Computed values

amorphous HfO₂ surface bearing 6.7 OH groups per nm², reaction O-H* + HfCp(NMe2)3 → O-Hf(C5H5)(NMe2)2* + HNMe2 (HfCp(NMe2)3 = (cyclopentadienyl)tris(dimethylamido)hafnium) at a full inhibitor layer of 1,2,4-triazole (bound by triazole + OH* → C2H2N3* + H2O; 4.2 per nm²), 1.19 nm² cell, gas at 10 Pa | transition-state theory on rev-vdW-DF2//r2SCAN+rVV10 (remark: not checked against measurements; a surface atom is drawn up, over an unknown barrier; from a constrained structure, not a true saddle; one patch of a glass that a learned potential made; with estimated vibrations) | log10 of the rate constant of the reaction from the adsorbed state in s⁻¹ (250 °C) -10.0
bare TiN(100) slab, reaction Ru(EtCp)2 → C14H17Ru* + H* (by C-H scission, on the surface's metal atoms; Ru(EtCp)2 = bis(ethylcyclopentadienyl)ruthenium) at a full inhibitor layer of methanesulfonic acid (bound by MeSO3H → CH3SO3* + ½ H2; 5.6 per nm²), 1.78 nm² cell, gas at 10 Pa | transition-state theory on optB88-vdW//r2SCAN+rVV10 (remark: not checked against measurements; a surface atom is drawn up, over an unknown barrier; from a constrained structure, not a true saddle; its electronic state is in doubt; the final products' energy is unknown; with estimated vibrations) | log10 of the net rate per site in s⁻¹, ignoring competing reactions (150 °C) -69.9 | log10 of the net rate per site in s⁻¹, ignoring competing reactions (250 °C) -56.7 | log10 of the net rate per site in s⁻¹, ignoring competing reactions (350 °C) -47.7